formula	case	method	remark	e²Qq/h of ¹¹⁵In [MHz]	N↑ − N↓ in the atom's Voronoi cell [electrons]
cubic In$_{2}$O$_{3}$	$\mathrm{H_{i}}$–$\mathrm{F_{i}}$ pair, charge +1, spin 1/2, about C1 symmetry, nucleus: In with 5 O at 2.10 to 2.21 Å and 1 F at 2.14 Å, 4.38 Å from the atom with the most spin	DD-PBE0 on HSE06 geometries	the defect's images may have set the spin's place	237	0.001